First-principles data

## ordered In<sub>0.5</sub>Al<sub>1.5</sub>O<sub>3</sub> (#8), in the unit cell of GaAl<sub>3</sub>O<sub>6</sub>
PBE results
remark: doubtful
hole mass (harmonic mean over directions): 0.990 m_e